Calculated properties

crystal, system, functional, remark, result
"ZrCl4/Cl/Si0.5Ge0.5(100)-(2×1) with 1 ML Cl, i.e. one Cl per surface dimer atom", "molecular adsorption, coverage 0.82 nm⁻²", rev-vdW-DF2//r²SCAN+rVV10, not checked against measurements; one random arrangement of the alloy, Ead (negative values indicate attraction to the surface) -0.31 eV
HNEt2 adsorbed on bare Ru(0001), "molecular adsorption, coverage 0.99 nm⁻²", r²SCAN+rVV10, this method missed its lab check, Ead (negative values indicate attraction to the surface) -1.65 eV
CH2F2 on an amorphous HfO2 film surface with [OH] = 6.7 nm⁻², "molecular adsorption, coverage 0.84 nm⁻²", rev-vdW-DF2//r²SCAN+rVV10, "not checked against measurements; one small patch, and a learned potential made the glass", Ead (negative values indicate attraction to the surface) -0.48 eV
PH3 adsorbed on the α-quartz SiO2 (0001) surface (9.7 geminal silanols nm⁻²), "molecular adsorption, coverage 0.70 nm⁻²", CCSD(T)-corrected RPA+rSE//r²SCAN+rVV10, not checked against measurements, Ead (negative values indicate attraction to the surface) -0.21 eV
HCOOH on the (111) surface of rhodium precovered with 6.0 CO species per nm², lateral cell area: 1.01 nm², rev-vdW-DF2, this method missed its lab check on clean surfaces, "adsorption energy, with more negative values meaning stronger binding -0.99 eV"
"atomic O adsorbed on fluorinated α-Al2O3(0001), with 5.1 terminal F and 5.1 bridging F per nm²", at an adsorbate coverage of 0.73 per square nanometre, RPBE-D3//r²SCAN+rVV10, not checked against measurements; a bond of the surface opens, Ead (negative values indicate attraction to the surface) -1.35 eV; adsorption energy with respect to 1/2 O2(g) 1.54 eV
adsorbed Al(CH3CH(CH3)O)Cl2 on γ-TiAl(110) with Al termination, -, r²SCAN+rVV10//rev-vdW-DF2, the same calculation in rev-vdW-DF2 missed its lab check; the slab's lower magnetic state isn't used, "adsorption energy, with more negative values meaning stronger binding -2.80 eV; E_form (ref. Al(s), CH4(g), H2O(g), HCl(g), H2(g)) -3.33 eV"
"HCOOH on H-covered Co(0001) (θ_H = 1 ML, fcc hollows)", "molecular adsorption, coverage 1.19 nm⁻²", vdW-DF2, "not checked against measurements; at best metastable, as a reacted form is lower in r2SCAN+rVV10", Ead (negative values indicate attraction to the surface) -0.22 eV